Calculated properties

Task: estimate the LDA result for ZrGe$_{5}$P$_{8}$ [I$\bar{4}$, No. 82].
Answer: density of electronic states g(E) within roughly 0.4 eV on either side of the Fermi level 0.296 states/eV per atom

Q: What does HSE03 give for TaPt3Se8 [C2/m] (-0.8% uniaxial strain along [001])?
A: The density of electronic states g(E) within roughly 0.4 eV on either side of the Fermi level is 0.219 states/eV per atom.

Q: What does HISS give for MgCo$_{2}$AsP [Fmm2, No. 42] (I4mm ordering)?
A: The density of electronic states g(E) within roughly 0.4 eV on either side of the Fermi level is 0.444 states/eV per atom.

Q: What does vdW-DF3-opt2 give for triclinic CuWO4 [P-1]?
A: The density of electronic states g(E) within roughly 0.4 eV on either side of the Fermi level is 0.370 states/eV per atom.